1. added sulfur atom in amorphous WSi2, in one cell, at the highest saddle of the easiest endless path, with nearby atoms Si 2.11, Si 2.13, W 2.31 Å away: DFT-r2SCAN (remark: a learned potential made the glass) imaginary local-mode frequency of S with the host fixed, lowest of three 102 1/cm, second-highest of the three vibrational frequencies of S in the frozen host 354 1/cm, ν_max of the three S modes (host fixed) 461 1/cm